Computed values

tetragonal RuCo₆Zn (P4/mmm, tetragonal) by PBEsol (remark: doubtful) => net magnetic moment 0.76 μB per atom
tetragonal CrGeO₄ (I4₁md, tetragonal) by LAK => net magnetic moment 0.33 μB per atom
tetragonal U₂RuC₂ (I4/mmm, tetragonal), (001)-oriented surface, 18.5 Å film by PBEsol+SOC => net magnetic moment 0.20 μB per atom
ScHfCuGa (F-43m) by rMS-RPBEl => net magnetic moment 0.00 μB per atom
tetragonal VCrPt₆ (P4/mmm, tetragonal) by SCAN+rVV10 => net magnetic moment 0.58 μB per atom
orthorhombic RuCo₄Cu₃ (Pmmm, orthorhombic) by r2SCAN => net magnetic moment 1.16 μB per atom
MnPd2Sn (Fm-3m), (110) surface, 8.9 Å film by PBEsol => net magnetic moment 1.09 μB per atom
orthorhombic TlMnCl₃ (Pnma, orthorhombic), (001)-oriented surface, 21.7 Å film by HSE12s => net magnetic moment 1.00 μB per atom
tetragonal Ti₂CrCo (P4/mmm, tetragonal), (110)-oriented surface, 6.3 Å film by PBEsol => net magnetic moment 0.48 μB per atom
Ag2PdCoF6 (P-1), (110) surface, 12.8 Å film by HSE06 => net magnetic moment 0.30 μB per atom
NbCo4Ag (F-43m) by PBEsol => net magnetic moment 0.49 μB per atom
tetragonal Zr₅Fe₄Rh (P4/mmm, tetragonal), (110)-oriented surface, 6.7 Å film by PBEsol => net magnetic moment 0.24 μB per atom